Computed values

Formula, System, Functional, Remark, Distance between Zr and its nearest neighbor O in the +3 charge state [Å], "off-center distance of the Zr dopant, charge state +3 [Å]", Distance between Zr and its nearest neighbor O in the 0 charge state [Å], "off-center distance of the Zr dopant, charge state 0 [Å]", Distance between Zr and its nearest neighbor O in the -2 charge state [Å], "off-center distance of the Zr dopant, charge state -2 [Å]"
hafnon (hafnium silicate), Zr-on-Si substitution, DFT-r2SCAN, this charge state isn't settled, 1.91, 1.36, 1.90, 0.00, 1.92, 0.40